First-principles data

formula; symmetry; case; functional; result
BaZnHgAlGe; C2; -; DFT-r2SCAN; "density of states within about 0.4 eV of the Fermi level 0.299 states/eV per atom; energy of mixing from BaZn2AlGe and BaHg2AlGe in the Imm2 structure -28.27 meV/atom"
Sn5Cu6Au; Pm, #6; neutral Sn-on-Cu antisite defect (Sn_{Cu}) (next to 1 Au, 2 Cu and 5 Sn), simulation box of 24 atoms; optB88-vdW; density of states within about 0.4 eV of the Fermi level 0.343 states/eV per atom